Bi4Se5S in Pm
functional: PBE0
remark: doubtful: it includes the strain energy of another functional's geometry
energy of mixing ΔE_mix (reference states: Bi2Se3 and Bi2S3, both in space group R-3m): 5.071 meV/atom